DFT results

transition-state theory on RPBE-D3(0) on r2SCAN+rVV10 geometries predicts that one He atom on free-standing graphene with a six-atom hole (one ring) whose 6 rim atoms are replaced by N (remark: not checked against measurements; rough, by a factor of ten or more; no tunnelling) has a log10 of the permeation rate per pore in s⁻¹ from the gas at 1 bar and 25 °C of 5.9 and a log10 of the permeation rate per pore in s⁻¹ from the gas at 1 bar and 400 °C of 6.9.

HSE06 band edges on the r2SCAN+rVV10 line-up gives an orthorhombic (Pca2_1) Hf0.5Zr0.5O2(111) ferroelectric capacitor with Ru(0001) electrodes at zero bias (6 cation planes thick, ordered alloy, hcp Ru strained to fit the film, abrupt single-domain model, polarization counted from cubic fluorite, with Si in place of all the outermost cations at its top interface, polarized toward the top interface) (remark: this method missed its lab check; the film became distorted at an interface) a Φ_n (P pointing away from the interface) of 2.28 eV, a Schottky barrier for electrons Φ_Bn (P toward the contact) of 2.75 eV, a hole Schottky barrier height with polarization pointing away from the interface of 3.36 eV and a Φ_p (P pointing toward the interface) of 2.89 eV.

RPBE predicts that interstitial Al (Al_i) in Mo3Al in No. 223 (remark: the same calculation in r2SCAN missed its lab check on diffusion in compounds) has a migration barrier E_m of 0.22 eV and an E_a of diffusion including the defect formation energy, stoichiometric compound at 300 °C of 6.82 eV.

rev-vdW-DF2 on r2SCAN+rVV10 geometries gives one Hf atom on free-standing pristine hexagonal bilayer SiO2 (remark: the same calculation in r2SCAN+rVV10 missed its lab check; a lower state that displaces an atom of the sheet isn't counted) a binding energy at the most stable site, relative to the free atom (positive = bound) of 1.95 eV.